DFT results

[PBE0@PBE] beta-KBiS2(11-20), t_film = 8.2 Å: electron affinity (EA) = 1.82 eV
[GGA-PBE] PdNiSi2 in P21/m: lowest zone-center optical phonon frequency (negative if imaginary) = 121.2 1/cm
[WC] PdNiGe in P4/nmm (remark: doubtful: it includes the strain energy of another functional's geometry): enthalpy of formation = -0.45 eV atom⁻¹
[MACE-MPA-0+D3(BJ) (machine-learned potential)] stannite Cu2HgGeS4 in I-42m, neutral mercury vacancy, +1.5% biaxial (001) strain, 32-atom supercell, elemental reference states: energy of formation = 0.83 eV
[HSE] Sc3InAl2N6 in P3m1: calculated widest gap in the density of states around EF = 1.638 eV, calculated highest occupied to lowest unoccupied eigenvalue gap = 1.638 eV
[LDA] ZrSnSe2S2 in P2/m (remark: doubtful): density of electronic states g(E) within roughly 0.4 eV on either side of the Fermi level = 0.223 states/eV per atom
[r²SCAN] fcc Th(110), t_film = 5.3 Å: average nearest-neighbor distance = 3.443 Å, film thickness measured between the outermost atomic centers = 3.398 Å, minimum interatomic distance = 3.398 Å
[LDA] YTiGe(100) in P4/nmm, t_film = 4.0 Å (remark: doubtful: it includes the strain energy of another functional's geometry): surface energy = 1.76 J/m²
[GGA-PBEsol] FeCo4(110) in I4/mmm, t_film = 5.2 Å: calculated band-gap energy = 0.00 eV
[LDA] zinc-blende HgSe(110) in F-43m, t_film = 13.0 Å: ionisation energy = 5.38 eV; vs experiment: HgSe (F-43m): ionisation energy = 5.8 eV (photoelectric threshold)
[GGA-PBEsol] RbBa2PCl2(11-20) in P-6m2, t_film = 8.9 Å: electron affinity (EA) = 1.83 eV
[rev-vdW-DF2] PbGeS3 in P21/c, 2D form, 1-layer: electron affinity (EA) = 3.89 eV
[r2SCAN+D3(BJ)] MoSeTe in R3m, 2D form, 2 monolayers: average nearest-neighbor distance = 2.598 Å, thickness d from the bottommost to the topmost atom = 10.22 Å, average interlayer spacing = 6.768 Å
[GGA-PBE] tetragonal MoO2, neutral hydrogen at an interstitial site, periodic cell with 24 atoms: maximum change in position of a host atom = 0.295 Å
[GGA-PBEsol] TaNb5P6(010) in Imm2, t_film = 15.1 Å: density of electronic states g(E) within roughly 0.2 eV on either side of the Fermi level = 0.428 states/eV per atom
[LDA] Nb2AsP in Cm, (010) surface, 5.1 Å film (remark: doubtful: it includes the strain energy of another functional's geometry): surface energy = 2.86 J/m²
[GGA-PBE] RhAsI in P3m1, 2D form, 2 monolayers (remark: doubtful): workfunction = 4.51 eV
[r²SCAN] ordered W0.5Mo0.5N in Pmc21, niobium substitutional on molybdenum, on 1 of 8 sublattice sites: unit-cell edge length a = 2.866 Å, unit-cell parameter b = 5.019 Å, unit cell dimension c = 5.660 Å, average nearest-neighbor distance at the 6-coordinate dopant site = 2.222 Å, change in average atomic volume = 0.594 %
[GGA-PBE] InGaPAs in Pm, (010) surface, 14.2 Å film (remark: doubtful: it includes the strain energy of another functional's geometry): surface energy = 0.56 J/m²
[PBE+D3(BJ)+SOC] ordered InTe0.25Se0.375S0.375 in P3m1: enthalpy of formation = -0.45 eV atom⁻¹
[PET-OMAD-S (machine-learned potential)] TaWTe4 in P-6m2, neutral tellurium vacancy (next to 3 W), 24-atom host supercell, chemical potentials taken from the elemental phases (remark: doubtful: it includes the strain energy of another functional's geometry): energy of formation = 3.40 eV
[GGA-PBEsol] ordered Hf0.5Zr0.5GeO4 in I-4, neutral zirconium-on-germanium antisite (site 1 of 2), 24-atom host supercell, chemical potentials taken from the elemental phases: energy of formation = -4.61 eV
[GGA-PBE] NaCl-type LaSb(110), t_film = 11.4 Å: density of electronic states g(E) within roughly 0.2 eV on either side of the Fermi level = 0.387 states/eV per atom
[GGA-PBEsol] ordered In0.75Ga0.25N in P3m1, tin substitutional on gallium, on 1 of 4 sublattice sites: unit-cell edge length a = 3.474 Å, unit cell dimension c = 11.31 Å, average nearest-neighbor distance at the 4-coordinate dopant site = 2.140 Å, change in average atomic volume = 2.143 %